compound & symmetry & case & method & result \\
\hline
InGa2PBi2 & I-4m2 & -3% biaxial strain in the (001) plane & DFT-PBEsol & total energy per atom referenced to zero strain 11.52 meV atom⁻¹; mean in-plane stress σ$_{∥}$ (positive = tensile) -1.978 GPa \\
LuFeO3 & P63cm & -2.4% uniaxial strain along [0001] & CHGNet 0.3.0 (machine-learned potential) & total energy per atom referenced to zero strain 3.989 meV atom⁻¹; stress along the uniaxial loading direction (positive for tension) -3.990 GPa \\
BaCaTi$_{2}$O$_{6}$ & P4mm & (001) in-plane biaxial strain of +3%, no out-of-plane cell relaxation & DFT-PBE & total energy per atom referenced to zero strain 22.91 meV atom⁻¹; mean in-plane stress σ$_{∥}$ (positive = tensile) 8.786 GPa \\
MnS (manganese(II) sulfide) & R$\bar{3}$m & (0001) in-plane biaxial strain of +3.6%, no out-of-plane cell relaxation & PET-OMat-S (machine-learned potential) & total energy per atom referenced to zero strain 11.99 meV atom⁻¹; mean in-plane stress σ$_{∥}$ (positive = tensile) 2.961 GPa \\